r2SCAN meta-GGA gives the recoil ejection of SiI from the surface of (100) face of silicon, 2×1 reconstructed and covered with one hydrogen per dimer atom, after 3.4 hydrogen atoms per square nanometer are swapped for iodine (SiI group with 3 Si–Si bonds to the solid and its Si at 2.27 Å below the outermost atom, launched as a whole along the outward normal, 1.18 nm² surface cell, T = 0 K) (remark: Bader's method divides the host's own bonds unreliably) a q(Si) of the kicked atom (Bader partitioning, before recoil) of 0.38 e and an average QTAIM charge of the Si atoms directly bonded to it before the impulse of 0.26 e.